Simulation summary

crystal, functional, remark, thermodynamic threshold (T = 0 K) [eV]
gas-phase dissociative electron attachment e⁻ + ScMe2 → ScMe⁻ + CH3, CCSD(T)//ωB97X-D3(BJ), not checked against measurements, 1.95